Calculated properties

In5As4Sb (space group I-4, no. 82), under +1.2% shear between [001] and [110] by GFN1-xTB (tight binding) → E(ε) − E(0) 0.213 meV/atom, shear stress 0.196 GPa
LiTiPdIn (space group F-43m, no. 216) by SevenNet-l3i5 (machine-learned potential) → bulk modulus B 102 GPa